| formula | space group | case | theory | remark | γ_surf [J m-2] |
|---|---|---|---|---|---|
| ScAgZn2(1 1 0) surface | Fm-3m | 13.5 Å slab | DFT-LDA | doubtful: it includes the strain energy of another functional's geometry | 1.6 |
| Sc2Pd2Sn | R-3m | (0001) surface, 14.7 Å film | MACE-MPA-0 (machine-learned potential) | - | 1.1 |
| BiF3 | P-3c1 | (0001) surface, 7.2 Å film | DFT-LDA | doubtful: it includes the strain energy of another functional's geometry | 0.6 |
| Co2Pd(10-10) surface | P-62m | 11.7 Å slab | CHGNet 0.3.0 (machine-learned potential) | - | 1.2 |